DFT results

## H-terminated Si(100)-(2×1) (one H per dimer atom), band of the Ir-Si stretch of Si bonded to Ir and three Si (mixed with the motion of the slab's own bonds; one mode per cell) at the reacting site after the step Si-H* + Ir(acac)3 → Si-Ir(acac)2* + Hacac, in-plane cell area of 1.2 nm²
r2SCAN+rVV10 results
remark: not checked against measurements; the product may have lower forms; less sure, as it couples to atoms that were held
IR intensity per cell with the field normal to the surface: 21 km/mol

## pristine (111) facet of Rh, ordered monolayer of the amine C18H39N (R-NH2 → RNH2*, R = octadecyl), grafting density 4.02 molecules/nm², 1 per simulation cell
rev-vdW-DF2 results
remark: this kind of calculation missed its lab check; such tilts were far too large
angle between the chain axis and the surface normal: 47 °

## pristine W(110) slab, band of the W-O stretch of O bonded to Mo and W (mixed with the Mo-O stretch of O bonded to Mo and W; one mode per cell) at the reacting site before the step MoO2Cl* → MoO2* + Cl* (earlier: MoO2Cl2 dissociates at its bond to Cl), in-plane cell area of 1.1 nm²
GGA-PBEsol results
remark: not checked against measurements; other bonds also changed, which the equation doesn't show
IR intensity per cell with the field normal to the surface: 9.3 km/mol

## cubic gallium antimonide (F-43m), lattice Ga atom given an initial recoil energy, [1 1 0.17] knock-on in a 144-atom cell at 0 K, 4-fold coordinated by Sb, launched 28° from the vector to a bonded neighbour, initial line of flight passing 0.5 Å from the Ga atom 4.3 Å ahead
r2SCAN molecular dynamics results
remark: not checked against measurements
total formation energy of the relaxed defects left by a recoil of 11.9 eV: 4.66 eV

## I/ZrN(100) with 1.2 I atoms nm⁻² adsorbed on the originally clean surface, reaction 1/2 I2(g) → I(surface), surface area of 0.84 nm² per cell
r2SCAN+rVV10 results
remark: not checked against measurements
mean ΔE_rxn from zero up to this coverage: -2.82 eV

## oxygen interstitial near the interface between orthorhombic Hf0.5Zr0.5O2(100) and amorphous Al2O3, on the a-Al2O3 side, 4.4 Å from interface 1, bonds to Al: 3 at charge 0, 3 at charge -2
HSE06 hybrid DFT results
remark: one site in one model; its depth differs with its charge
net magnetic moment (spin only) in charge state -2: 0.00 μ_B
d_min of the O atom (bond to Al, q = -2): 1.726 Å
intrinsic atomic orbital (IAO) partial charge of O in charge state -2: -0.93 e

## rhombohedral lanthanum aluminum oxide (R-3c), Ag_i, in the lowest-lying minimum on its diffusion path
HSE06 hybrid DFT results
remark: rough, as the host's stress is far from linear; a rival form or path lies close; not checked against measurements
relaxation volume (charge state +1, electron reservoir at the VBM): 23.9 Å3
relaxation volume ΔV_rel of the +1 charge state, Fermi energy at the conduction band edge: 22.4 Å3

## amorphous In-Ga-Zn oxide (In:Ga:Zn = 2:1:2), O atom (neighbours Ga at 1.86 Å (which has 5 O), In at 2.13 Å (5 O), In at 2.17 Å (6 O)), defect-free, quenched sample 5, 1 eV broadening, energy scale calibrated to ZnO's measured peak
r2SCAN with half a core hole results
remark: such values missed their lab check; a learned potential made the glass
photon energy at which the O K-edge absorption cross section first reaches 0.25 Mb: 531.34 eV
O K-edge XAS centroid (528–548 eV): 538.55 eV
O K-edge XAS peak position (1st of 3 peaks): 532.9 eV
absorption peak position E_peak at the O K edge (peak 2 of 3): 535.3 eV
E_peak (O K-edge absorption, peak 3 of 3): 538.6 eV

## amorphous Ga-Zn oxide (Ga:Zn = 1:1), O atom (bonded to 2 Ga and 1 Zn; 3.09 Å from the defect) at interstitial H (charge -1; as H on metal; nearest metals Zn at 1.6 Å, Zn at 1.8 Å, Ga at 3.1 Å, Ga at 3.1 Å and Zn at 3.3 Å)
HSE06 on r2SCAN geometries results
remark: such values missed their lab check; a learned potential made the glass; usually not the lowest form at this charge
nuclear quadrupole coupling constant C_Q of ¹⁷O: 5.48 MHz

## short-circuited Ir/o-Hf0.5Zr0.5O2/Ir heterostructure (polar Pca2_1 phase, all layers (111)-oriented), 6 cation planes thick, ordered alloy, fcc Ir strained to fit the film, abrupt single-domain model, polarization counted from cubic fluorite, with 1/2 O added for each outermost cation at its top interface, polarized toward the top interface, at the interface that the polarization points toward
r2SCAN+rVV10 results
remark: not checked against measurements
areal density of Zr(film)–Ir(electrode) contacts: 13.3 per nm²
shortest contact distance between film Zr and electrode Ir atoms: 3.27 Å
average Zr–Ir contact length (Zr in the film, Ir in the electrode): 3.46 Å

## YF3(010), reaction YI2* + F* + SiI4(g) → YI3* + SiFI3(g) at a top Y atom (originally bonded to 8 F), surface area of 1.66 nm² per cell
ωB97M-V//r2SCAN+rVV10 results
remark: not checked against measurements
energy change on ligand uptake: -0.40 eV

## polar orthorhombic (Pca21) Hf0.25Zr0.75O2 with Ba on 3.12% of the cation sites and compensating vacancies on 1.56% of the O sites, stress-free, one quasi-random Zr24Hf7BaO63 cell, single domain, axis 1 the long one and 3 along the polarization as counted from fluorite
r2SCAN meta-GGA results
remark: not checked against measurements
stiffness matrix element C11: 340 GPa
stiffness matrix element C22: 356 GPa
stiffness matrix element C33: 361 GPa
stiffness matrix element C23: 117 GPa
stiffness matrix element C13: 98 GPa
stiffness matrix element C12: 125 GPa

## ZnSnO3 with an amorphous structure, reaction Zn-O + NH3 → Zn-NH2 + H-O of one molecule with one Zn-O bond, for one 2.1 Å bond taken as typical, with O (coordinated to 3 Zn and 1 Sn, at 89°, 107° and 148° to the bond) displaced from the attacked Zn (6-fold coordinated by O)
PBE0-D3(BJ) on r2SCAN+rVV10 geometries results
remark: a learned potential made the glass
calculated HOMO–LUMO gap at Γ of the initial molecule-free cell: 3.13 eV
calculated Γ-point band gap of the supercell in the pre-reaction complex: 2.80 eV
calculated Γ-point band gap of the cell at the transition state: 2.57 eV
calculated E_g (supercell, Γ, product state): 2.41 eV

## intermediate in the gas-phase formation of WH2(O)F2 and BH2F from WH(O)F3 and BH3 via ligand exchange, in the singlet state, with the new bonds and those yet to be cleaved
r2SCAN-D4//ωB97X-D3(BJ) (ωB97X-V for some structures) results
remark: not checked against measurements
enthalpy change from the free reactants at 298 K: -58.6 kJ/mol

## reaction Ru(PhEt)(chd)* → Ru(chd)* + PhEt* on Ru(10-15) precovered with 11.8 H per nm², 1.69 nm² cell, PhEt: ethylbenzene, chd: 1,3-cyclohexadiene
harmonic transition-state theory on RPBE//rev-vdW-DF2 results
remark: the barrier may be too high, as the path starts above the reactants' lowest state; any barrier to entering the layer is left out; may be too fast, as any rise to the separated fragments isn't counted
log10(s_r) at 300 °C, with s_r the reactive sticking coefficient without blocking by the layer: -6.4

## 4H-silicon carbide, W_C, 4H, W_C(h), off-center and interstitial-plus-vacancy-like, charge +3, 1 unpaired electron, [W_C] = 1e20 cm⁻³, free-carrier scattering not included
HSE06 (partly with r2SCAN force constants) + T-matrix and Boltzmann transport results
remark: the same calculation in r2SCAN missed its lab check on dopants that give free carriers; the defect's scattering is probably a little low; leaves out scattering by the defect's spin or reorientation; from a small supercell, whose images affect the defect strongly
avg. phonon-defect scattering rate (ΔIFC only, f = 2 THz): 0.77 ns⁻¹
avg. phonon-defect scattering rate (ΔIFC only, f = 3 THz): 6.6 ns⁻¹
avg. phonon-defect scattering rate (ΔIFC only, f = 4 THz): 110 ns⁻¹
avg. phonon-defect scattering rate (ΔIFC only, f = 6 THz): 71 ns⁻¹
avg. phonon-defect scattering rate (ΔIFC only, f = 8 THz): 200 ns⁻¹
avg. phonon-defect scattering rate (ΔIFC only, f = 12 THz): 220 ns⁻¹